r²SCAN on r²SCAN+rVV10 geometries predicts that a Br atom (in BBr2; bonded to B; one of 2 alike) of the adsorbed product of the step O-H* + BBr3 → O-BBr2* + HBr on α-cristobalite SiO2(101) slab with single (Q3) silanols at a coverage of 4.9 nm⁻² (surface coverage 0.61 nm⁻²) (remark: the product may have lower forms) has a ground-state Bader charge of Br of -0.58 e, a Bader charge of Br with the core hole (hole charge included) of 0.12 e, an extra electrons in the adsorbate's Bader volumes with the core hole relative to the ground state (overestimate of charge transfer) of 0.13 and an initial-state ΔBE(Br 3d5/2) range across like atoms (max − min) of 0.13 eV.
r²SCAN on r²SCAN+rVV10 geometries gives a Br atom (bonded to Hf of the surface) of reacted HBr (split into Br (on Hf) and H (on O)) on clean amorphous HfO2 (surface coverage 0.84 nm⁻²) (remark: one small patch, and a learned potential made the glass; other products may be lower) a ground-state Bader charge of Br of -0.64 e, a Bader charge of Br with the core hole (hole charge included) of 0.10 e and an extra electrons in the adsorbate's Bader volumes with the core hole relative to the ground state (overestimate of charge transfer) of 0.26.
r²SCAN gives the V_Ru–Br complex in ruthenium monosilicide (RuSi) in Pm-3m, cubic (Br with 8 Si and 4 Ru neighbors) a Br Bader charge of -0.72 e and a QTAIM atomic basin volume of Br of 16.4 Å³.